First-principles data

[M06-SX] ScGa4Al3N8 [Cm]: calculated max. energy gap near EF = 4.436 eV, calculated energy of the lowest unoccupied state relative to the highest occupied state = 4.436 eV
[PET-MAD-S 1.6 (machine-learned potential)] Sc2TiNbGe2 [P-4m2], Y on the Sc site, substitution level 1/8: energy of substitution = 0.1 eV
[r2SCAN-L] CaMg5Cu2 [Immm] (remark: doubtful: it includes the strain energy of another functional's geometry): ΔHf = -0.1 eV per atom
[PET-OMAD-S (machine-learned potential)] CdZn2STe2 [Imm2] (remark: without LO-TO splitting): highest phonon wavenumber at q = 0 (without LO–TO splitting) = 254 1/cm
[DFT-r2SCAN] silicon (Si), substitutional Re atom, substitution level 1/32: a = 5.445 Å, mean distance between the dopant and its 4 nearest neighbours = 2.368 Å, volume change per atom = 0.289 %
[MACE-MPA-0 (machine-learned potential)] TaTe2Se2 [Pma2]: vt (polycrystal) = 1.810 km s⁻¹, θD^el = 200.0 K
[optB88-vdW] LaPd4Sn6, slab cut parallel to the (001) plane, thickness: approx. 10 Å, indexing: ordered cell, substitution: Pb for outermost Sn: electron work function = 4.0 eV
[DFT-PBEsol] RhCu4Zn5 [P4/mmm]: calculated VBM–CBM gap = 0.0 eV